Calculations on MgCu2-type SrAl$_{2}$ with DFT-LDA yield a density of states within about 0.2 eV of the Fermi level of 0.508 states/eV per atom.

With GFN1-xTB (tight binding), we obtain for CSi$_{7}$ (P$\bar{4}$m2) a density of states within about 0.2 eV of the Fermi level of 0.031 states/eV per atom.

Calculations on Al$_{2}$Cu (P$\bar{3}$m1) with DFT (PBEsol) yield a density of states within about 0.2 eV of the Fermi level of 0.271 states/eV per atom, a mean Fermi velocity of 9.376 10⁵ m/s, a Drude plasma energy (mean over directions) of 7.613 eV, a Drude plasma energy (in the basal plane) of 8.266 eV, a Drude plasma energy (along c) of 6.100 eV and a resistivity times mean free path, ρλ (mean over directions) of 9.976 10⁻¹⁶ Ω m².

Calculations on TaBe$_{2}$ (Fd$\bar{3}$m) with DFT-LDA yield a density of states within about 0.2 eV of the Fermi level of 0.672 states/eV per atom.

With WC, we obtain for HfMoCN (P3m1) a density of states within about 0.2 eV of the Fermi level of 0.357 states/eV per atom and a mean Fermi velocity of 3.578 10⁵ m/s.

With DFT (PBEsol), we obtain for L12 Ni$_{3}$Ge (at 8 GPa) (remark: doubtful) a density of states within about 0.2 eV of the Fermi level of 0.458 states/eV per atom.

Calculations on HfC (Fm-3m) (on the lattice of TiC) with RPBE+SOC yield a density of states within about 0.2 eV of the Fermi level of 0.111 states/eV per atom.

Calculations on δ-titanium dihydride (Fm$\bar{3}$m) with revPBE yield a density of states within about 0.2 eV of the Fermi level of 0.590 states/eV per atom and a mean Fermi velocity of 1.883 10⁵ m/s.

Calculations on lanthanum hexaboride (Pm$\bar{3}$m) (-0.8% biaxial strain in the (001) plane) with DFT (PBEsol) yield a density of states within about 0.2 eV of the Fermi level of 0.127 states/eV per atom, an energy relative to the unstrained cell of 2.069 meV/atom and a mean in-plane stress, positive in tension of -4.227 GPa.

Calculations on CoNiGe$_{2}$ (P4/mmm) (on the lattice of CoNiSi2) with DFT (r2SCAN) yield a density of states within about 0.2 eV of the Fermi level of 0.522 states/eV per atom, a mean Fermi velocity of 4.715 10⁵ m/s, a Drude plasma energy (mean over directions) of 6.067 eV, a Drude plasma energy (in the basal plane) of 6.274 eV, a Drude plasma energy (along c) of 5.630 eV and a resistivity times mean free path, ρλ (mean over directions) of 8.066 10⁻¹⁶ Ω m².

Calculations on TiWN (I4$_{1}$md) with optB88-vdW yield a density of states within about 0.2 eV of the Fermi level of 0.573 states/eV per atom.

With DFT (r2SCAN), we obtain for V (Im-3m) a density of states within about 0.2 eV of the Fermi level of 1.694 states/eV per atom and a mean Fermi velocity of 4.052 10⁵ m/s.